First-principles data

1. slab model of the antipolar orthorhombic Pbca Hf0.5Zr0.5O2 (001) surface (free-standing, 5 cation layers), orientation given in the axes of a 10.0 × 5.2 × 5.1 Å cell, Hf planes alternating with Zr planes, both faces clean: r2SCAN on r2SCAN+rVV10 geometries (remark: not checked against measurements; it may have no barrier to the lower form; only metastable) surface energy σ (mean of both faces) 1.9 J m-2, excess energy over the monoclinic bulk crystal (space group P21/c) 658.1 meV per cation, absolute vacuum-level difference between the two surfaces 0.00 eV
2. a free-standing (010) film of 10 cation layers cut from β (C2/m) Ga2O3, indexed on a 12.2 × 3.0 × 5.8 Å cell, with 3 × (O added as a peroxide) on each face per 69 Å² cell: r2SCAN+rVV10 (remark: not checked against measurements) surface energy σ (mean of both faces, relative to the crystal and free O2 at 0 K) 2.1 J m-2, excess energy over bulk β (C2/m) and free O2 at 0 K 448.2 meV per cation, adsorption energy per O atom as peroxide, relative to the bare film and O2 (negative if favorable) 0.427 eV, absolute vacuum-level difference between the two surfaces 0.00 eV
3. slab model of the antipolar orthorhombic Pbca HfO2 (100) surface (free-standing, 6 cation layers), 2 adsorbed NH3 per face per 26 Å² surface unit cell, indices based on a 10.0 × 5.2 × 5.0 Å unit cell: HSE06 on r2SCAN+rVV10 geometries (remark: not checked against measurements) surface energy σ (mean of both faces, relative to the crystal and free NH3 at 0 K) 0.6 J m-2, relative energy ΔE taking the bulk m-phase (P21/c) and isolated NH3 at 0 K as zero 232.5 meV per cation